Crystal; Symmetry; Method; Remark; Result
AgInSTe; Cc; vdW-DF-C09; -; atomic volume 29 Å³/atom
Ge3SnO6; R-3; DFT-PBEsol; -; "elastic constant C13 37.05 GPa; elastic constant C33 174.9 GPa; elastic constant C44 64.22 GPa; ν (Hill average) 0.227; aggregate compressional wave velocity VP 5.924 km s⁻¹; speed of sound (shear waves, polycrystal) 3.519 km s⁻¹"
CaPbTe2; R-3m; DFT (LDA); -; effective mass of electrons 0.18 mₑ
Zr4PdPt3Ge4; P-43m; DFT-r2SCAN; without LO-TO splitting; highest Γ-point phonon frequency 241 cm⁻¹